Simulation summary

crystal  symmetry  case  method  remark  surface energy [J/m²]
FeMn  R-3m  (01-12) surface  DFT (r2SCAN)  -  1.89
Ag2O6SbTa  Imm2  (121) surface  DFT (r2SCAN)  may be polar  1.09
InAlN2  Pna21  (100) surface  DFT (r2SCAN)  -  1.85
AgKMnTe2  P4/nmm  (105) surface  r²SCAN+rVV10  -  0.33
Sr2MgMn2P2O2  I-4m2  (001) surface  DFT (r2SCAN)  -  1.33
MnSb2Ti3Zr3  P-62m  (11-21) surface  DFT (r2SCAN)  -  1.57
Mn3Fe4Pd  Fmmm  (100) surface  DFT (r2SCAN)  -  1.81
Al5Be2GaN10Si2  P2_1  (100) surface  DFT (r2SCAN)  -  2.08
B11PSi2  Cm  (10-1) surface  DFT (r2SCAN)  may be polar  2.82
Zr6MnRu3Al2O2  R-3m  (11-20) surface  DFT (PBEsol)  -  2.10
copper iron selenide (CuFeSe2)  I-42d  (112) surface  DFT (r2SCAN)  may be polar  0.53
InSn2Sb  Pmmn  (100) surface  r²SCAN+rVV10  -  0.68